We ran a mean-field microkinetic model on RPBE//rev-vdW-DF2 (worse than guessing on published processes) on the Rh(C2H4)2(acac)/O2/H2 ABC-type thermal ALD process for Rh on Rh(211) (doses: 10 Pa for 2 s then 100 Pa for 10 s then 100 Pa for 10 s, with 5 s purges, acac: acetylacetonate) (remark: this model missed its lab check; every site acts as a step edge in the model; the model has no sink for the precursor's carbon, so any that stays limits growth; saturation is unsure, as dense layers rebuild the surface; etching; that may be false, as this functional puts deposition too far uphill; the outcome rests on a by-product's vapour pressure, which is very unsure; etching may be this functional's error) and found that its net number of Rh atoms deposited per unit area per cycle at 400 °C is -1.8 atoms/nm².
We ran a mean-field microkinetic model on RPBE//rev-vdW-DF2 (worse than guessing on published processes) on thermal atomic layer deposition of RhSi from [RhCl(CO)2]2 and then SiH3CH3 on the silicon-terminated RhSi(011) surface (MnP structure, b < a < c) (doses: 10 Pa for 2 s then 100 Pa for 10 s, with 5 s purges) (remark: this model missed its lab check; growth from the precursor alone may be false; the model has no sink for the precursor's carbon, so any that stays limits growth; some by-products' volatility is assumed; saturation is unsure, as dense layers rebuild the surface; self-limited growth; the amount may depend on the film's assumed reach) and found that its net number of Rh atoms deposited per unit area per cycle at 300 °C is 14 atoms/nm², its net number of Si atoms deposited per unit area per cycle at 300 °C is 15 atoms/nm², its net number of Rh atoms deposited per unit area per cycle at 400 °C is 20 atoms/nm² and its net number of Si atoms deposited per unit area per cycle at 400 °C is 26 atoms/nm².